DFT-PBE predicts that monoclinic OsRuAs₄ (P2/m) has a shortest As–neighbor distance in the first coordination shell of 2.463 Å and a maximum distance from As to its first-shell neighbors of 2.520 Å. DFT-PBE predicts that monoclinic InGa₃N₂As₂ (Pm) has a shortest As–neighbor distance in the first coordination shell of 2.388 Å and a maximum distance from As to its first-shell neighbors of 2.665 Å.